Computed values

Q: What does r²SCAN+rVV10 give for hexagonal Ba6Ge2Pb in P-62m?
A: The bulk modulus K is 25 GPa.

Q: What does DFT (r2SCAN) give for tetragonal ordered W2Ge0.5Si0.5 in I422?
A: The bulk modulus K is 284 GPa.

Q: What does r²SCAN+rVV10 give for tetragonal CdCsP in P4/nmm?
A: The bulk modulus K is 28 GPa.

Task: estimate the DFT (r2SCAN) result for double perovskite Ba2LiO6Re.
Answer: bulk modulus K 94 GPa

Task: estimate the DFT (r2SCAN) result for BaBe4O5 in C2/m.
Answer: bulk modulus K 141 GPa

Task: estimate the r²SCAN+rVV10 result for rhombohedral AuInS2 in R-3m.
Answer: bulk modulus K 72 GPa

Q: What does r²SCAN+rVV10 give for CsNiBr3 in Pm-3m?
A: The bulk modulus K is 38 GPa.

Task: estimate the DFT (r2SCAN) result for Lu3AuC in Pm-3m.
Answer: bulk modulus K 101 GPa

Task: estimate the DFT (r2SCAN) result for monoclinic B4Co3W in Pm.
Answer: bulk modulus K 282 GPa

Task: estimate the DFT (r2SCAN) result for hexagonal ordered Rb0.5K1.5PtC2 in P6_3mc.
Answer: bulk modulus K 43 GPa

Q: What does DFT (r2SCAN) give for tetragonal O8SSeTh in I-4m2?
A: The bulk modulus K is 92 GPa.

Q: What does DFT (r2SCAN) give for Ti5Mo5Ge2B4 in Cm?
A: The bulk modulus K is 217 GPa.

Task: estimate the DFT (r2SCAN) result for hexagonal ordered Sr0.5Ca0.5GaAl in P-6m2.
Answer: bulk modulus K 47 GPa

Q: What does DFT (r2SCAN) give for tetragonal HHf4Sb2 in I4mm?
A: The bulk modulus K is 127 GPa.

Q: What does DFT (r2SCAN) give for LaPdGe2 in Cmcm?
A: The bulk modulus K is 97 GPa.

Task: estimate the DFT (r2SCAN) result for orthorhombic FeNbP in Pnma.
Answer: bulk modulus K 266 GPa